Calculated properties

| compound | symmetry | theory | result |
|---|---|---|---|
| Cu2InAlTe4 | I-4, tetragonal | the study of doping limits (r²SCAN, against HSE06's band edges) | n-type Fermi-level pinning position below the conduction band edge 0.676 eV; p-type doping limit relative to the valence band maximum -0.25 eV |
| BaEr2Te4 | Pnma | the study of doping limits (r²SCAN+rVV10, against HSE06's band edges) | n-type Fermi-level pinning position below the conduction band edge -0.92 eV; p-type doping limit relative to the valence band maximum -0.63 eV |
| Zn2AlO2N | Cmc2_1, orthorhombic | the study of doping limits (r²SCAN, against HSE06's band edges) | n-type Fermi-level pinning position below the conduction band edge 0.30 eV; p-type doping limit relative to the valence band maximum 1.93 eV |
| gamma-CuI | F-43m | the study of doping limits (r²SCAN, against HSE06's band edges) | n-type Fermi-level pinning position below the conduction band edge 2.17 eV; p-type doping limit relative to the valence band maximum -0.53 eV |
| Ba3Sr4O7 | Immm, orthorhombic | the study of doping limits (r²SCAN, against HSE06's band edges) | n-type Fermi-level pinning position below the conduction band edge -0.01 eV; p-type doping limit relative to the valence band maximum 0.25 eV |
| Zn3TeSe2 | Cc, monoclinic | the study of doping limits (r²SCAN+rVV10, against HSE06's band edges) | n-type Fermi-level pinning position below the conduction band edge 0.10 eV; p-type doping limit relative to the valence band maximum -0.41 eV; minimum of the electron and hole doping limits -0.41 eV |
| Ag2ZnSiSe4 | I-4, tetragonal | the study of doping limits (r²SCAN, against HSE06's band edges) | n-type Fermi-level pinning position below the conduction band edge 0.73 eV; p-type doping limit relative to the valence band maximum 0.24 eV |
| stannite-type Cu2CdSiTe4 | - | the study of doping limits (r²SCAN, against HSE06's band edges) | n-type Fermi-level pinning position below the conduction band edge 0.70 eV; p-type doping limit relative to the valence band maximum -0.05 eV |
| BeZnSi2As4 | I-4, tetragonal | the study of doping limits (r²SCAN, against HSE06's band edges) | n-type Fermi-level pinning position below the conduction band edge 0.39 eV; p-type doping limit relative to the valence band maximum -0.22 eV |
| MgBe2Se3 | Cc | the study of doping limits (r²SCAN, against HSE06's band edges) | n-type Fermi-level pinning position below the conduction band edge 0.46 eV |
| MgTa2O6 | P4_2/mnm, tetragonal | the study of doping limits (r²SCAN, against HSE06's band edges) | n-type Fermi-level pinning position below the conduction band edge 0.128 eV; p-type doping limit relative to the valence band maximum 1.73 eV |
| Cu2GeS3 | Imm2, orthorhombic | the study of doping limits (r²SCAN, against HSE06's band edges) | n-type Fermi-level pinning position below the conduction band edge -0.12 eV; p-type doping limit relative to the valence band maximum -0.51 eV |
| BaCu2SnS4 | Ama2 | the study of doping limits (r²SCAN+rVV10, against HSE06's band edges) | n-type Fermi-level pinning position below the conduction band edge 0.58 eV; p-type doping limit relative to the valence band maximum 0.19 eV |
| Bi4MgTe7 | P-3m1, trigonal | the study of doping limits (r²SCAN+rVV10, against HSE06's band edges) | n-type Fermi-level pinning position below the conduction band edge 0.298 eV; p-type doping limit relative to the valence band maximum 0.31 eV |
| MgSb4Se7 | C2/m | the study of doping limits (r²SCAN+rVV10, against HSE06's band edges) | n-type Fermi-level pinning position below the conduction band edge 0.36 eV |
| AgPtPS2 | Cmc2_1, orthorhombic | the study of doping limits (r²SCAN, against HSE06's band edges) | n-type Fermi-level pinning position below the conduction band edge 0.20 eV; p-type doping limit relative to the valence band maximum -0.39 eV |